| crystal | symmetry | system | method | remark | formation energy with the Fermi level at midgap [eV] |
|---|---|---|---|---|---|
| zinc-blende gallium arsenide | F4̄3m | O at an interstitial site, at the chemical potential limit most favorable to the defect | r2SCAN with HSE06 band edges | further charges may be stable | 2.06 |